First-principles data

r2SCAN+rVV10 gives BaS (Cmcm, orthorhombic) a volumetric mass density of 4.68 g/cm3, a formation energy ΔE_cp relative to the most competing phases of 119 meV per atom and an E_coh per atom of 4.98 eV per atom. Experiment gives BaS (Fm-3m) a density of 4.25 g/cm³ (given as specific gravity) and a cohesive energy of 217.6 kcal/mol (experimental atomization energy per formula unit).

HSE06 predicts that AgZnSi3As5 (P1, triclinic) has a calculated min. direct gap of 1.40 eV.

vdW-DF-cx gives LiPb2TaO5 (P4mm, tetragonal) a total magnetic moment per atom of 0.00 μB per atom.

a learned potential, harmonic, on a structure that the potential relaxed and DFT didn't gives PtSi2As2 (P21, monoclinic) a wavenumber of the lowest-lying q = 0 optical phonon computed with an ML potential (negative for an unstable mode) of 102 1/cm, a highest Γ-point phonon frequency without LO-TO splitting (machine-learning potential) of 454 1/cm, a lowest cell-doubling zone-boundary phonon frequency (MLIP, imaginary modes shown as negative) of 67 1/cm, a MLIP minimum phonon frequency ω_min (negative if imaginary, otherwise 0) of 0 1/cm, a maximum phonon frequency (machine-learning potential) of 461 1/cm and a first moment of the normalised phonon DOS from a machine-learned potential of 249 1/cm.

r2SCAN gives Ba4ZrRu3O12 (R-3m) a calculated E_gap of 0.19 eV.

r2SCAN predicts that Sc3UN4 (I4/mmm, tetragonal) has a formation energy per atom of -1.97 eV per atom.

r2SCAN gives Li3Al2H8(BH4) (P21, monoclinic) a calculated E_gap of 6.06 eV.

HSE06 predicts that Ge2Te3 (F222, orthorhombic) has a calculated E_gap of 1.49 eV.

r2SCAN+rVV10 gives TlHgF2 (C2/m) a volumetric mass density of 9.87 g/cm3, a formation energy ΔE_cp relative to the most competing phases of 28 meV per atom and an E_coh per atom of 2.82 eV per atom.

r2SCAN gives KLi6WO6 (R-3m, rhombohedral) (remark: the magnetic order is undecided) a total magnetic moment per atom of 0.07 μB per atom.

r2SCANh gives Sr2ZrTiO6 (Fm-3m) an atomic volume of 12.9 Å^3/atom.

r2SCAN gives RbKCrO4 (P3m1, trigonal) a volumetric mass density of 3.13 g/cm3, a formation energy ΔE_cp relative to the most competing phases of 20 meV per atom and an E_coh per atom of 4.48 eV per atom.

r2SCAN+U gives FeTiO3 (C2/c, monoclinic) a volumetric mass density of 4.62 g/cm3. Experiment gives FeTiO3 (ilmenite, R-3) a density of 4.67 g/cm³ (average for natural mineral samples).

PBE0 predicts that BeP2O6 (Ibam, orthorhombic) has a total magnetic moment per atom of 0.00 μB per atom.

r2SCAN+rVV10 gives La2GeI2 (Pmmn, orthorhombic) a volumetric mass density of 5.34 g/cm3, a formation energy ΔE_cp relative to the most competing phases of 61 meV per atom and an E_coh per atom of 4.51 eV per atom.

HSE06 gives Bi2TiO5 (I4mm, tetragonal) a calculated E_gap of 2.94 eV.

PBEsol gives Ti3Fe2Co2Sn (R-3m, rhombohedral) an atomic volume of 13.0 Å^3/atom.

r2SCAN gives Ag3GeO4 (P-43n, cubic) a largest atomic magnetic moment of 0.16 μ_B, a volume magnetization μ_0M of 0.11 T, a magnitude of the spin polarization at the Fermi level of 79 % and an energy advantage of parallel spin alignment over the best alternative arrangement of 11 meV per magnetic atom.

PBE predicts that Pb3I5Br (P-1, triclinic) has a volumetric mass density of 3.70 g/cm3, a formation energy ΔE_cp relative to the most competing phases of 18 meV per atom and an E_coh per atom of 2.56 eV per atom.

HSE06 gives Zr3Pt4Sb4 (I-42m) a calculated min. direct gap of 1.90 eV.

r2SCAN gives Na2AuTl (Pnma) a total magnetic moment per atom of 0.00 μB per atom.

optB86b-vdW predicts that NaSnP (P63mc, hexagonal) has a volumetric mass density of 3.76 g/cm3 and a formation energy ΔE_cp relative to the most competing phases of -38 meV per atom.

LDA against the same mixture predicts that ordered Na0.5Li0.5N3 (C2/m, monoclinic) (compare: mixture) has a ΔE_LDA vs. competing-phase mixture of 11 meV per atom.

r2SCAN gives FeCo7 (Fm-3m, cubic) a total magnetic moment per atom of 1.94 μB per atom.

r2SCAN+U predicts that AgFe3O6 (P-31m) has a volumetric mass density of 5.07 g/cm3, a formation energy ΔE_cp relative to the most competing phases of 208 meV per atom and an electronic density of states at the Fermi level N(E_F) of 0.24 per eV per atom.

r2SCAN predicts that NaLi4NBr2 (R-3m) has a formation energy per atom of -1.09 eV per atom.

r2SCAN predicts that SrIr2B2 (Fddd, orthorhombic) has a volumetric mass density of 10.72 g/cm3, a formation energy ΔE_cp relative to the most competing phases of -108 meV per atom, an E_coh per atom of 6.41 eV per atom and an electronic density of states at the Fermi level N(E_F) of 0.17 per eV per atom.

r2SCAN+rVV10 predicts that TlAlSi2O6 (I4/mcm, tetragonal) has a volumetric mass density of 3.92 g/cm3, a formation energy ΔE_cp relative to the most competing phases of 391 meV per atom and an E_coh per atom of 5.73 eV per atom.

r2SCAN gives Rb2TcI6 (Fm-3m) a largest atomic magnetic moment of 2.38 μ_B, a volume magnetization μ_0M of 0.00 T and an energy advantage of parallel spin alignment over the best alternative arrangement of -12 meV per magnetic atom.

a test of r2SCAN's magnetic order (no splitting calculated) predicts that Li5Cr2RuO8 (C2, monoclinic) has a mean altermagnetic spin-splitting energy calculated with the HSE06 hybrid functional of 0.000 eV.

r2SCAN gives CaNiGe (Pnma, orthorhombic) (no spin) a modulus of rigidity (G) of 38 GPa and a Young's modulus E of 98 GPa.

r2SCANh gives Li7N2Cl (R-3m, rhombohedral) an atomic volume of 11.7 Å^3/atom.